Simulation summary

| Formula | Case | Method | Shortest O-Si interatomic distance in the supercell during the trajectory [angstrom] | Minimum Si–Si distance reached in the cell [angstrom] |
|---|---|---|---|---|
| Si₂N₂O | struck N lattice atom, sinoite structure, axes c < b < a, bonded to 3 Si, 200-atom cell at 0 K, kicked along [-0.82 0.89 1], 38° from pointing at a bonded neighbour, on a line that passes 1.0 Å from the O atom 2.5 Å ahead, one trajectory after a recoil of 20.6 eV | r2SCAN molecular dynamics | 1.52 | 2.39 |